aluminum nitride AlN, complex formed by a Ga-for-Al substitution and an Al-site vacancy, net spin 2 μB at charge -1 and 1 μB at charge -2
functional: HSE06 hybrid DFT
remark: such values missed their lab check
E(q = -1, Req of q = -2) − E(q = -1, Req of q = -1): 0.66 eV
SHR in charge state -1, from the geometry of charge state -2: 10
accepting-mode phonon energy ħΩ for charge state -1, along the -1/-2 configuration coordinate: 54 meV
E(q = -2, Req of q = -1) − E(q = -2, Req of q = -2): 0.72 eV
SHR in charge state -2, from the geometry of charge state -1: 11
accepting-mode phonon energy ħΩ for charge state -2, along the -1/-2 configuration coordinate: 58 meV

4H-SiC, complex formed by a C-site vacancy and H at an interstitial site, on the hexagonal site of C, net spin 0 μB at charge +3 and 1 μB at charge +2, in a metastable form at charge +3
functional: HISS
remark: one charge is never the lowest (negative U); such values missed their lab check
E(q = +3, Req of q = +2) − E(q = +3, Req of q = +3): 0.71 eV
E(q = +2, Req of q = +3) − E(q = +2, Req of q = +2): 0.79 eV

gallium nitride GaN, complex formed by an In-for-Ga substitution and a N self-interstitial, net spin 1 μB at charge +2 and 2 μB at charge +1
functional: HISS
remark: the pair isn't bound at some charges; such values missed their lab check
E(q = +2, Req of q = +1) − E(q = +2, Req of q = +2): 0.98 eV
SHR in charge state +2, from the geometry of charge state +1: 27
accepting-mode phonon energy ħΩ for charge state +2, along the +2/+1 configuration coordinate: 32 meV
E(q = +1, Req of q = +2) − E(q = +1, Req of q = +1): 1.22 eV
SHR in charge state +1, from the geometry of charge state +2: 28
accepting-mode phonon energy ħΩ for charge state +1, along the +2/+1 configuration coordinate: 40 meV

bixbyite In2O3 (space group Ia-3), C on O's site next to interstitial H, net spin 0 μB at charge +3 and 1 μB at charge +2, in a metastable form at charge +3
functional: r2SCAN meta-GGA
remark: it has rearranged away from the named sites; one charge is never the lowest (negative U); such values missed their lab check
E(q = +3, Req of q = +2) − E(q = +3, Req of q = +3): 0.92 eV
SHR in charge state +3, from the geometry of charge state +2: 36
accepting-mode phonon energy ħΩ for charge state +3, along the +3/+2 configuration coordinate: 22 meV
accepting-mode phonon energy ħΩ for charge state +2, along the +3/+2 configuration coordinate: 27 meV

monoclinic HfO2 (space group P2_1/c), complex formed by H at an interstitial site and an O self-interstitial, net spin 1 μB at charge -2 and 0 μB at charge -3, in a metastable form at charge -2
functional: HISS
remark: one charge is never the lowest (negative U); the pair isn't bound at some charges; such values missed their lab check
E(q = -2, Req of q = -3) − E(q = -2, Req of q = -2): 1.72 eV
SHR in charge state -2, from the geometry of charge state -3: 41
accepting-mode phonon energy ħΩ for charge state -2, along the -2/-3 configuration coordinate: 38 meV
E(q = -3, Req of q = -2) − E(q = -3, Req of q = -3): 2.18 eV
SHR in charge state -3, from the geometry of charge state -2: 49
accepting-mode phonon energy ħΩ for charge state -3, along the -2/-3 configuration coordinate: 42 meV